Computed values

## monoclinic Ga3AlSeTe5 [Cm, no. 8], (010) surface, film thickness 8.3 Å
DFT-LDA results
remark: doubtful: it includes the strain energy of another functional's geometry
surface energy: 0.39 J/m²

## monoclinic La2Ru2Ga [C2/c, no. 15]
TM results
volume: 21.5 Å³ per atom

## tetragonal Pt2Ni [I4/mmm, no. 139]
rVV10 results
volume: 14.6 Å³ per atom

## hexagonal ScPd6Sn2 [P-62m, no. 189]
HISS results
density of states within about 0.4 eV of the Fermi level: 0.217 states/eV per atom

## cubic Sc2CrH6 [Fm-3m, no. 225]
DFT (r2SCAN) results
remark: doubtful
hole mass (harmonic mean over directions): 3.237 m_e

## GdNbO4 [P2/c], (010) surface, 10.9 Å film
hybrid DFT (HSE06) results
remark: doubtful: it includes the strain energy of another functional's geometry
surface energy: 1.29 J/m²

## orthorhombic Mg8Au3Sn2 [Cmmm, no. 65]
optB88-vdW results
remark: doubtful: it includes the strain energy of another functional's geometry
energy of formation: -0.33 eV per atom

## IrPt2CuAl8 [C222], neutral Al-on-Pt antisite (next to 8 Al and 2 Ir), 36-atom cell, from the pure elements
PET-OMat-S (machine-learned potential) results
defect formation energy: 1.64 eV